Ge4Se3Te in P21/m, sheet, 2 layers by GW (G0W0@PBEsol) -> theoretical smallest direct gap 1.589 eV
GaAl5P4As2 in Cm by r2SCAN -> theoretical maximum gap around the Fermi energy 1.916 eV, theoretical ε(lowest unoccupied) − ε(highest occupied) 1.916 eV
FeCo2Pt(110) surface in P4mm, 5.6 Å thick film by r2SCAN (remark: doubtful: it includes the strain energy of another functional's geometry) -> E_surf 2.31 J/m^2
W2Sn2S7Se in Cm, neutral Sn-on-W antisite, 36-atom cell, from the pure elements by PET-OMAD-S (machine-learned potential) -> formation energy 0.61 eV
Hf2Al2Si2C5 in R3m, neutral Si-on-Al antisite (3-fold site), supercell size: 44 atoms, reference: pure elements by HSE06 (remark: doubtful: it includes the strain energy of another functional's geometry) -> formation energy 1.72 eV
Zr2S3 in R-3, (11-20) surface, 9.2 Å film by HSE06 -> density of electronic states g(E) within roughly 0.2 eV on either side of the Fermi level 0.259 states/eV per atom
Mg4La2PdAu in Amm2 by r2SCAN -> unit-cell parameter a 8.247 Å, b-axis lattice constant 4.481 Å, cell parameter along the c axis 10.51 Å
Cr6GaAs in Pm-3, Si replacing Ga, 1 out of 4 by r2SCAN -> ΔE_sub -1.15 eV
ScPd7Ga2(100) surface in I4/mmm, 8.0 Å thick film by HSE06 -> density of electronic states g(E) within roughly 0.2 eV on either side of the Fermi level 0.256 states/eV per atom
Ga3TeSeS in Cm by r2SCAN -> electron band mass 0.20 m₀
MgTi3C in Pm-3m by HSE06 -> density of electronic states g(E) within roughly 0.4 eV on either side of the Fermi level 0.427 states/eV per atom
Ag4Al3(100) surface in Immm, 7.6 Å thick film by HSE03 -> theoretical band gap E_g 0.00 eV